## OSc3 [No. 193], V_Sc^{0} defect, 24-atom supercell
HISS results
density of states within about 0.4 eV of the Fermi level: 0.695 states/eV per atom

## NbPt7 [No. 12], Nb_Pt^{0} defect (next to 12 Pt), supercell of 32 atoms, under platinum-rich conditions
HSE06 results
remark: doubtful: it includes the strain energy of another functional's geometry
formation energy: 1.05 eV

## Ga2SeSi [No. 122]
HSE06 results
theoretical band gap: 1.77 eV

## K2LiP [Cmcm]
PBEsol results
lattice constant a: 4.796 Å
lattice constant b: 8.304 Å
density: 1.784 g/cm³
mean distance to the nearest neighbour: 3.011 Å
mean distance from Li to its 3 nearest neighbours: 2.768 Å

## zinc-blende ZnS [F-43m], Ni substituting for Zn, 1 in 16
MVS results
net spin moment of the cell: 2.003 μB
largest spin moment on one atom: 1.330 μB

## B2Nb3 [No. 127], Lu_Nb defect (6-fold site), dopant: Lu, 16.7%
r2SCAN results
lattice constant a: 6.301 Å
lattice constant c: 3.331 Å
mean distance from the doped site to its 6 nearest neighbours: 2.577 Å
change in volume per atom: 4.172 %

## Cd2HgO3 [R-3m], Bi substituting for Cd, 1 in 8
PBEsol results
substitution energy: 0.20 eV

## HfN6NbTi4 [No. 99], Pb_Hf defect, 1 out of 4
r2SCAN results
mean distance from the doped site to its 6 nearest neighbours: 2.701 Å
change in volume per atom: 8.315 %

## CdI2-type calcium iodide [No. 164], two-dimensional crystal, 2-layer-thick film
r²SCAN+D3(BJ)-ATM results
hole mass (harmonic mean over directions): 0.605 m_e

## Ag5Ba6Pd [No. 12], Pd_i^{0} defect, 36-atom supercell
r2SCAN results
largest shift of a host atom: 0.731 Å

## Hg3Pb3S3SeTe2 [No. 8]
r2SCAN results
theoretical band gap: 0.75 eV

## AlAu2Sr2 [No. 43], Al_Au^{0} defect, 30-atom supercell
SOGGA results
density of states within about 0.4 eV of the Fermi level: 0.575 states/eV per atom